DFT results

| Compound | Functional | Remark | Thermodynamic threshold energy at 0 K [eV] |
|---|---|---|---|
| dissociative electron attachment to gas-phase SeCl(NH<sub>2</sub>) forming NH<sub>2</sub>⁻ and SeCl | CCSD(T)//ωB97X-D3(BJ) | not checked against measurements | 1.87 |